We ran PBEsol on HSE06 geometries on the mean line of the regular O atoms inside the amorphous SiO2 on the channel's upper face in a stack of HfO2/SiO2 on Si(110) (remark: one small model of the interface) and found that its RMS deviation of per-atom initial-state O 1s shifts from their mean is 0.23 eV. We ran ωB97M-V//ωB97X-D3(BJ) on dissociative ionization of gaseous ZrCl3Br into ZrCl2Br + Cl⁺ + 2 e⁻ by electron impact (remark: not checked against measurements) and found that its reaction threshold energy from thermochemistry at 0 K is 17.83 eV. When adsorbed RuO4 on a hydroxylated wurtzite ZnO(10-10) slab with 3.0 terminal OH, 3.0 bridging OH and 3.0 H2O per square nanometre (molecular adsorbate, areal density 0.75 nm⁻²) is calculated with r2SCAN+rVV10, the smallest interatomic distance between non-bonded adsorbate Ru and surface O atoms is 3.08 Å and the maximum adsorption-induced Ru–O bond length change is 0.011 Å. We ran r2SCAN on an In atom (bonded to 6 O; 3.89 Å from the defect) at an O vacancy (charge 0; the missing O was bonded to 2 In and 2 Zn; nearest metals Zn at 1.6 Å, In at 2.0 Å, Zn at 2.2 Å, In at 2.6 Å and Zn at 2.7 Å) in amorphous oxide of In and Zn in the atomic ratio 1:3 (remark: not checked against measurements; a learned potential made the glass; it may ionize in a larger cell; with the core hole its sign may differ) and found that its initial-state chemical shift of the In 1s binding energy from its mean in the defect-free film is -0.19 eV and its In 1s binding energy shift in the initial-state approximation, relative to the same atom without the defect is 0.05 eV. When the reaction cyclo[CCCHCHCH]* → CHCHCCCH* on Co/Si-terminated CoSi(100) is calculated with harmonic transition-state theory on r2SCAN+rVV10//rev-vdW-DF2 (remark: the same calculation in rev-vdW-DF2 missed its lab check on barriers; the saddle has no imaginary mode on a rigid slab; the slab's lower magnetic state isn't used), the log10(kf/s⁻¹) at 200 °C is 0.1, the log10(kf/s⁻¹) at 300 °C is 2.4, the log10(kf/s⁻¹) at 400 °C is 4.0 and the 300 °C reverse rate constant, log10(k/s⁻¹) is 1.8. When a substitutional Ge atom in the top layer of Pt(111) is calculated with rev-vdW-DF2, the height of Ge relative to the top atomic plane of the clean surface is -0.04 Å, the shift of Ge from its lattice site is 0.04 Å, the Ge–Pt NN distance is 2.74 Å, the AIM atomic charge q_Ge is 0.64 e and the maximum atomic displacement d_max in the host is 0.04 Å. When MgAu2Ga (P63/mmc) (r2SCAN structure) is calculated with r2SCAN + Boltzmann transport with a constant mean free path (remark: not checked against measurements), the [ρ(B) − ρ(0)]/ρ(0) (orbital, B ⊥ J, mean of three axes, Bλ = 100 T nm) is 1.8 %, the [ρ(B) − ρ(0)]/ρ(0) (orbital, B ⊥ J, mean of three axes, Bλ = 1000 T nm) is 41 %, the longitudinal orbital MR (three-axis average, field × mean free path = 100 T nm) is 0.74 % and the longitudinal orbital MR (three-axis average, field × mean free path = 1000 T nm) is 14 %. When a free-standing (011) film of 5 cation layers cut from polar orthorhombic (Pmn21) HfO2 (indexed on a 3.4 × 5.1 × 3.8 Å cell, 1×2 cell, with 1 × (O²⁻ added on the positive face and O²⁻ taken off on the negative face) per 87 Å² cell) is calculated with one-shot HSE06 on r2SCAN+rVV10 orbitals and geometries (remark: not checked against measurements; it may have no barrier to the lower form; only metastable; the k-mesh can miss a band edge), the E_vac − E_CBM(bulk) at the positive polar face is 2.52 eV and the bulk-based EA of the negatively polarized surface is 3.06 eV. We ran CCSD(T)//ωB97X-D3(BJ) on the gas-phase dissociation BMe2(OH2) → BMe(OH2) + CH3 (remark: not checked against measurements; a ligand is only loosely held, with no true bond) and found that its bond dissociation energy D_0 is 3.07 eV. We ran r2SCAN+rVV10 on the etch step (*O)2ZrF2 + HF(g) + H2O(g) → (*O)ZrF3···*OH + H2O(g) (HF adding across the Zr-O back bond, with H2O as the proton's relay; once the site has reacted with 1 HF; Zr in place of the reacting Si atom; the site also has a dative bond to *OH) on α-cristobalite SiO2(101) surface with 4.9 single silanols/nm² (simulation box with 1.63 nm² in-plane area) (remark: this method missed its lab check on barriers; a lower adsorbed state, with the proton already passed, may exist) and found that its activation barrier relative to the adsorbed reactants is 0.17 eV and its overall activation energy (maximum energy rise from any state to any later state, desorption included) is 1.02 eV. We ran r2SCAN-D4/SMD//B3LYP-D4 on the aqueous oxidation of the Si-Ge bond of SiH2(OH)-GeH3 (a cluster model of SiGe) by H2O2 (3 further explicit waters, etchant at 1 mol/L, multistep oxidation) (remark: this method missed its lab check; in ωB97M-V/SMD it lies below a neighboring minimum, so is no barrier from that side) and found that its Gibbs energy change at 25 °C on going from the separated reactants to transition state 1 (Si-O formation accompanied by 2 H transfers) is 59.4 kJ/mol and its free energy of the second transition state (2 hydrogen transfers) with respect to the isolated reactants at 25 °C is 57.0 kJ/mol. When the H-loss channel forming Ge(OH)⁻ in DEA to gaseous GeH(OH) is calculated with ωB97M-V//ωB97X-D3(BJ) (remark: not checked against measurements), the reaction threshold energy from thermochemistry at 0 K is 2.31 eV. When the gas-phase dissociative ionization e⁻ + Mo(PhEt)(CO) → Mo(PhEt)⁺ + CO + 2 e⁻ (PhEt: ethylbenzene) is calculated with r2SCAN-D4//ωB97X-D3(BJ) (remark: not checked against measurements), the reaction threshold energy from thermochemistry at 0 K is 8.11 eV. We ran PBEsol at r2SCAN's lattice on F on O's site in InGaZnO4 (P2/m) (Ga and Zn ordered in rows, charge +1, Cs symmetry) and found that its fluorine–zinc bond distance in the defect center is 2.145 Å. When the reaction [CH3S]* + HfCl4 → Cl* + [CH3S]HfCl3 at a full inhibitor layer of methanethiol (bound by MeSH → CH3S* + ½ H2; 6.3 per nm²) on clean Ru(0001) (1.57 nm² of surface per supercell) is calculated with r2SCAN+rVV10 (remark: not checked against measurements; the separated products may be too high), the energy of the separated products relative to the separated reactants is 1.03 eV. When the reaction O-H* + Ru(C6H6)(chd) → O-Ru(chd)(C6H6·H)* (Ru(C6H6)(chd) = (benzene)(1,3-cyclohexadiene)ruthenium) on amorphous Al2O3 film surface with an areal OH density of 7.2/nm² (surface cell area 1.11 nm², p = 10 Pa) is calculated with transition-state theory on ωB97M-V//r2SCAN+rVV10 (remark: r2SCAN+rVV10 missed its lab check on sticking probabilities; a lower path may exist; includes a surface proton's move; one patch of a glass that a learned potential made; the product can fall back, so it assumes a further step that takes 1 s; the slab has a lower form; with estimated vibrations), the log10 of the net turnover frequency in s⁻¹ at 150 °C, neglecting competing reactions is -19.3, the log10 of the net turnover frequency in s⁻¹ at 250 °C, neglecting competing reactions is -16.3, the log10 of the net turnover frequency in s⁻¹ at 350 °C, neglecting competing reactions is -15.7 and the log10 of the net turnover frequency in s⁻¹ at 450 °C, neglecting competing reactions is -15.7. When the initial uptake of Hf(NO3)4 after the inhibitor acetic acid (100 Pa; a layer with a one-molecule gap in each cell wherever it stays) on bare Cu(111) surface relative to amorphous SiO2 with 4.1 OH nm⁻² (P_prec = 10 Pa) is calculated with transition-state theory on rev-vdW-DF2//r2SCAN+rVV10 (no better than guessing on published processes) (remark: this method missed its lab check on sticking probabilities; first steps on ideal surfaces, not a film's selectivity; one patch of a glass that a learned potential made; the limits are for a further step that takes 1 s or no time; the slab has a lower form; this approach missed its lab check on selectivity; uptake on Cu(111) is rough), the lower limit of log10 of the uptake-rate ratio Cu(111)/SiO2 at 150 °C is -3.9 and the upper limit of log10 of the uptake rate on Cu(111) over that on SiO2 at 150 °C is 0.6. When interstitial B at the coincidence interface of RuAl(110) with Si-terminated 3C-SiC(111) (one solute atom per 1.64 nm², matched at 13:20 surface cells, rotated by 16.1°, SiC strained by 0.8% and -1.3%) is calculated with RPBE (remark: the same calculation in r2SCAN missed its lab check; an idealized interface, with no sites tried inside the SiC; a lower, rearranged form isn't counted), the Rice-Wang ΔW_sep per solute, solute retained on the cleaved RuAl surface (< 0 embrittling) is 0.30 eV. When a free-standing (111) slab of monoclinic (P21/c) ZrO2 with 8 cation layers (clean slab with optimized in-plane lattice vectors, areas as cleaved) is calculated with r2SCAN+rVV10 (remark: the same calculation in HSE06 missed its lab check; the k-mesh can miss a band edge), the bulk-referenced ionization potential (average of the two surfaces) is 7.23 eV. We ran B3LYP-D4/C-PCM on the second transition state in the aqueous cleavage of the Si-Si bond of Si(OSiH3)(SiH3)(OH)-SiH3 (a cluster model of silicon with oxygen) by F⁻ (3 further explicit waters, etchant at 1 mol/L, associative path; at this point: Si-Si breaks and H transfer) and found that its Si–Si(leaving group) distance is 3.340 Å and its magnitude of the unstable-mode frequency is 48 cm^-1. When the reaction Sc(py)2* + 3 F* → Sc vacancy + ScF3(py)2(g) (py = pyridine) at a top Sc atom (originally bonded to 5 F) on five-coordinate site of ScF3(100) (periodic surface cell, 1.62 nm² in area) is calculated with ωB97M-V//r2SCAN+rVV10 (remark: not checked against measurements; a state may be metastable; the vacancy's form may be peculiar to r2SCAN+rVV10), the energy cost of releasing the etch product from the surface into the gas phase is 5.10 eV. We ran ωB97M-V with measured sublimation enthalpies on the reaction Mo(PhMe)2(g) + 14 H2O2(g) → Mo(s) + 14 CO2(g) + 22 H2(g) (remark: this method missed its lab check) and found that its ΔrH(298 K) is -39.24 eV. When the gas-phase ligand exchange Pt(CH3)2(CO)2 + SiH2Cl2 → Pt(CH3)Cl(CO)2 + SiH2ClCH3 is calculated with ωB97X-D3(BJ), the Δ‡S at 298 K and 1 bar (singlet PES, referenced to separated reactants) is -197.6 J/(mol K) and the ΔE_ZPE (singlet TS minus separated reactants) is 4.2 kJ/mol. When the removal of one surface atom as SiF3(g) on H-terminated Si(100)-(2×1), one H per dimer atom, with 3.4 HF per nm² adsorbed (periodic surface cell, 1.18 nm² in area) is calculated with HSE06//r2SCAN+rVV10 (remark: not checked against measurements; a rebuilt layer, which a real surface needn't reach; an upper bound), the removal energy at the easiest site found, with any ligands taken from the surface is 2.97 eV.